Computed values

Calculations on orthorhombic U2O2Cl5 (Cmmm) with GGA-PBEsol (remark: doubtful) yield a computed VBM–CBM gap of 0.0 eV.
With GGA-PBEsol, we obtain for rhombohedral CrCs4GeBr12 (R-3m) a computed VBM–CBM gap of 0.0 eV.